{"formula": "low-temperature Ru2Ge3(110)", "xc": "DFT (r2SCAN)", "remark": "may be polar", "surface energy [J/m²]": 1.58}
{"formula": "LaPtIn(10-11)", "sg": "No. 189", "xc": "DFT (r2SCAN)", "surface energy [J/m²]": 1.12}